First-principles data

r²SCAN predicts that TaMo (Cmmm) has an electronic DOS in a window of about ±0.2 eV centered on the Fermi energy of 0.710 states/eV per atom and a mean carrier speed at the Fermi energy of 6.620 10⁵ m/s.

GGA-PBE gives HfSn$_3$O$_8$ (Pmmm) a V/N of 11 Å^3/atom.

r²SCAN gives NbTi$_2$W$_3$N$_6$ (P3m1) (at 5 GPa) an electronic DOS in a window of about ±0.4 eV centered on the Fermi energy of 0.387 states/eV per atom.

GGA-PBE gives CoPtNi$_2$Si$_4$ (P2$_1$/m) ((001) plane strained biaxially by -1.6%) a cell length a of 5.158 Å, a lattice constant b of 3.327 Å, a c-axis length of 11.83 Å, a crystallographic density D$_x$ of 7.914 g/cm^3, a mean nearest-neighbour distance of 2.306 Å and a shortest Co–X distance (X in the first shell) of 2.292 Å.

GGA-PBE gives TaMo6 (Fmmm) a distance from molybdenum to the furthest atom in its first coordination sphere of 3.231 Å.

AM05 gives Zn$_2$AgAl (F-43m) (in the Li$_2$AgAl lattice) a calculated electronic band gap of 0.0 eV.

r2SCAN+rVV10 predicts that HfGeTi$_2$S$_8$ (Pmm2) has a V/N of 21 Å^3/atom.

GGA-PBEsol predicts that ReMoO6 (P4212) (-3% biaxial strain in the (100) plane) has a c-axis length of 7.375 Å, a crystallographic density D$_x$ of 6.158 g/cm^3, a mean nearest-neighbour distance of 1.859 Å, a shortest Re–X distance (X in the first shell) of 1.827 Å, a distance from rhenium to the furthest atom in its first coordination sphere of 1.882 Å and a lattice strain perpendicular to the (100) planes of 0.618 %.